Computed values

compound & system & method & remark & adsorption energy (negative values indicate binding) [eV] \\
\hline
HI on CH2CHCH2/Ru(0001) at a precoverage of 2.9 CH2CHCH2/nm² & 1.02 nm² cell & optB88-vdW//rev-vdW-DF2 & the same calculation in rev-vdW-DF2 missed its lab check on clean surfaces & -0.70 \\